DFT results

compound  symmetry  system  method  remark  result  expt.
ordered Ge0.5Sn0.5Hf2C2  I-4  constrained to the GeTa4C4Sn lattice  WC  -  theoretical smallest direct gap 0.396 eV  -
Mg3Be2Se4Te  Imm2  -  HSE  -  theoretical smallest direct gap 2.396 eV  -
C12H4Cl4Se2S4  P-1  -  rVV10  doubtful: the gap is so narrow that the bands may be crossed or inverted  theoretical smallest direct gap 0.152 eV  -
In6S2OSe6  Imm2  -  HLE16  -  theoretical smallest direct gap 1.746 eV  -
PbCdSTe  R3m  under biaxial strain of +3% in the (0001) plane  HSEsol  -  theoretical smallest direct gap 0.995 eV  -
β-BeO  -  under biaxial strain of +1% in the (100) plane  r²SCAN  -  theoretical smallest direct gap 7.962 eV  unstrained BeO (P63mc): band gap 10.5 eV
SiAsH6F  R3m  -  HSE06+D3  -  theoretical smallest direct gap 6.129 eV  -
TiSn2PtS8  Cm  -  HSE  -  theoretical smallest direct gap 1.086 eV  -
SrMgO4  C2  +1% biaxial strain in the (100) plane  r²SCAN  -  theoretical smallest direct gap 3.827 eV  -
SnHg3Se4  I-42m  +2% uniaxial strain along [100], other dimensions held  HSE  -  theoretical smallest direct gap 1.606 eV; strain energy 2.053 meV/atom; axial stress under uniaxial loading (tensile positive) 1.054 GPa  -
C28H14O6  P2_1/c  at 2 GPa  SCC-DFTB+LJ (tight binding)  -  theoretical smallest direct gap 1.202 eV  -
TlSr2BiO5  Immm  -  evGW0@r2SCAN  -  theoretical smallest direct gap 3.737 eV  -
Ga5N2P2As  Imm2  uniaxial strain ∥ [010]: +2%  evGW@r2SCAN  -  theoretical smallest direct gap 1.584 eV  -
ordered Hf0.8Zr0.2S1.2Se0.8  P3m1  at 2 GPa  HSE06+D3  -  theoretical smallest direct gap 2.011 eV; hole effective mass mh* harmonically averaged over directions 0.329 m0  -
IF5  Cmc2_1  -  evGW0@PBEsol  -  theoretical smallest direct gap 9.417 eV  -
Ga4Al3As7  R3  at 6 GPa  GGA-PBEsol  -  theoretical smallest direct gap 1.610 eV  -